Simulation summary

## ZnBeTe2 (I-42d, #122), carriers: holes
PBEsol, with HSE06's band energies results
mobility of holes along the most favourable axis, computed using full matrix elements: 220 cm² V⁻¹ s⁻¹
hole mobility perpendicular to the c axis in a tetragonal, trigonal or hexagonal crystal: 220 cm² V⁻¹ s⁻¹
c-axis hole mobility (tetragonal, trigonal or hexagonal crystal): 220 cm² V⁻¹ s⁻¹
hole weighted mobility μw (mobility × DOS mass^(3/2)): 120 cm² V⁻¹ s⁻¹
τm (holes): 54 fs
p-type Seebeck coefficient magnitude predicted by that model for 10¹⁸ carriers/cm³: 410 uV/K